Calculated properties

Calculations on MgAg2GeS4 in No. 82 with r²SCAN (remark: doubtful) yield a hole mass (harmonic mean over directions) of 0.848 m_e.
Calculations on Sc2RuIr in No. 225 (constrained to the Sc2RuCo lattice) with HSE yield a theoretical band gap of 0.00 eV.
Calculations on FeB-type hafnium monosilicide (under biaxial strain of +0.5% in the (100) plane) with LAK yield a density of states within about 0.2 eV of the Fermi level of 0.197 states/eV per atom.
With r²SCAN+D3(BJ)-ATM, we obtain for K3RbCdAs2 in No. 160 a lowest optical phonon at the zone centre (negative if imaginary) of 36.01 cm⁻¹.
With EAM (force field), we obtain for NiPt2Au9 in No. 12 (under biaxial strain of +1.5% in the (001) plane) a lowest optical phonon at the zone centre (negative if imaginary) of 38.73 cm⁻¹.
Calculations on ZrWVN2 in No. 9 with SG4 yield a formation energy of -0.97 eV/atom.
Calculations on Lu2S2BrI in No. 25 with rVV10 (remark: without LO-TO splitting) yield a highest zone-center phonon frequency of 315 cm-1.
With r²SCAN0, we obtain for Ga4AlSb5 in No. 44 a volume of 28.4 Å³/atom.
When ZnO (Fm-3m) is measured, the density is 6.91 g/cm³ (rock salt) and a = 4.28 Å (rock salt, high-pressure allotrope). Calculations on rock-salt zinc oxide with GGA-PBEsol yield a density of 6.923 g/cm³, a mean distance to the nearest neighbour of 2.137 Å, a lattice constant a of 4.274 Å and a mean distance from the Zn site to its 6 nearest neighbours of 2.137 Å.
With WC, we obtain for La4Sc in R-3m (remark: doubtful: it includes the strain energy of another functional's geometry) a formation energy of 0.06 eV/atom.
Calculations on Ti3AlC2 in P63/mmc with DFT-LDA yield a volume of 12.2 Å³/atom.
Calculations on Cs2H6GeO6 in No. 148 with SevenNet-l3i5 (machine-learned potential) (remark: doubtful: it relaxed to a cell whose proportions differ from the given one's by over 8%) yield a volume of 13.3 Å³/atom.
Calculations on Fr2WOCl5 in No. 107 (under biaxial strain of +1% in the (001) plane) with HSE12 (remark: doubtful: the average over energy may be far from the value at the Fermi level itself, and can even change the other way) yield a density of states within about 0.2 eV of the Fermi level of 0.502 states/eV per atom.
With DSH, we obtain for L-Mg2NF a theoretical band gap of 4.68 eV.
With HSE, we obtain for MgZn3Se2STe in Cm a formation energy of -0.92 eV/atom.
With GGA-PBEsol, we obtain for ZrTi3C4 in No. 47 a density of states within about 0.2 eV of the Fermi level of 0.157 states/eV per atom.